* Ga3W2Ti [Cmmm, no. 65]: MACE-MPA-0 (machine-learned potential) mean atomic volume 15.6 Å^3/atom
* C51H33Cl3O4S4 [P1]: LDA calculated VBM–CBM gap 2.52 eV
* P4SO6 [P21/c], at 3 GPa: HSE06+D3(BJ) wavenumber of the lowest-lying optical phonon at the Brillouin zone centre (negative if imaginary) 59.91 cm⁻¹
* RhPbF6 [R-3, no. 148]: LDA (remark: doubtful: it includes the strain energy of another functional's geometry) ΔHf -2.06 eV per atom
* ordered SnSe0.6Te0.4 [C2/m, no. 12], external pressure of 1.5 GPa: r²SCAN lattice constant a 14.33 Å, b 4.320 Å, unit-cell edge length c 10.50 Å, ρ 6.361 g cm⁻³, average nearest-neighbor distance ⟨dNN⟩ 3.002 Å, average distance from the Sn site to its 6 nearest neighbors 3.052 Å
* Pd5Ag2S [I4mm]: PBEsol (remark: without LO-TO splitting) highest-frequency Γ mode without LO–TO splitting 351 cm⁻¹
* ordered HfGe0.5Si0.5O4 [P-4m2, no. 115], under biaxial strain of +0.5% in the (001) plane: PBEsol (remark: without LO-TO splitting) highest-frequency Γ mode without LO–TO splitting 832 cm⁻¹
* GaPtLaO6 [P312, no. 149]: MACE-MPA-0 (machine-learned potential) isotropic shear modulus μ (Hill approximation) 41.05 GPa, Young's modulus (Voigt–Reuss–Hill average) 110.8 GPa, C11 196.3 GPa, C12 114.7 GPa, C13 89.07 GPa, C33 147.7 GPa
* Mg2PbHg4S7 [R3m]: HSE06 ρ 5.805 g cm⁻³, average nearest-neighbor distance ⟨dNN⟩ 2.538 Å, lattice constant a 4.160 Å, unit-cell edge length c 73.43 Å, mean radius of the first coordination shell around the sulfur site 2.561 Å
* Mg3Cd3SSe5 [Cm, no. 8]: PBEsol calculated VBM–CBM gap 1.45 eV
* AgK5O2Se [P4/mmm, no. 123]: HSE06 bulk elastic modulus 25 GPa
* BiAlRbH [P3m1, no. 156]: LDA electron effective mass m* 0.06 m_0
* HfCaN2 [Pmmn, no. 59]: HSE06 calculated Eg (direct) 2.826 eV
* NiC2N2SeS [Cm, no. 8], magnetic ordering: UUD: rev-vdW-DF2 average nearest-neighbor distance ⟨dNN⟩ 1.438 Å
* C6H14AgN4O12 [P-1], -1% biaxial strain in the (001) plane: HSE06+D3(BJ) (remark: doubtful: the average over energy may be far from the value at the Fermi level itself, and can even change the other way) electronic DOS in a window of about ±0.4 eV centered on the Fermi energy 0.076 states/eV per atom
* Cu4CaSbAs [Cmmm, no. 65], external pressure of 12 GPa: WC electronic DOS in a window of about ±0.4 eV centered on the Fermi energy 0.228 states/eV per atom
* ordered Ga0.5Al0.5As0.125P0.125Sb0.75 [Cm, no. 8], external pressure of 1.5 GPa: PBEsol electronic DOS in a window of about ±0.4 eV centered on the Fermi energy 0.059 states/eV per atom
* Ag2C3S3 [P-1, no. 2]: BEEF-vdW electronic DOS in a window of about ±0.4 eV centered on the Fermi energy 0.204 states/eV per atom
* hexagonal GaInO3, shear strain of +1.5% between the [1-100] and [0001] directions: M06-HF calculated Eg (direct) 11.68 eV; vs lab value: unstrained GaInO3 (β-Ga2O3 type, C2/m): band gap = 3.3 eV (approximate)
* SrMgAg5 [I-4m2], +1% biaxial strain in the (001) plane, other dimensions held: HSE06 electronic DOS in a window of about ±0.2 eV centered on the Fermi energy 0.353 states/eV per atom, energy relative to the unstrained structure 1.616 meV per atom, ⟨σ∥⟩ (tension positive) 1.249 GPa
* SnSc2ZnO6 [R3, no. 146]: PBEsol mean atomic volume 11.6 Å^3/atom
* Cu2CdSiS4 [I-42m]: r²SCAN ρ 4.304 g cm⁻³, average nearest-neighbor distance ⟨dNN⟩ 2.235 Å, lattice constant a 5.460 Å, unit-cell edge length c 10.25 Å, average distance from the Cd site to its 4 nearest neighbors 2.549 Å; vs lab value: Cu2CdSiS4 (orthorhombic, Pmn21): density = 4.27 g/cm³ (X-ray density)
* PtCa2O4 [Cmmm, no. 65]: HSE06 calculated VBM–CBM gap 3.07 eV
* ZnPb5Se6 [C2/m, no. 12], +3% strain applied along the [001] axis: PET-OMAD-S (machine-learned potential) energy relative to the unstrained structure 3.065 meV per atom, uniaxial stress (+ tensile, − compressive) 1.209 GPa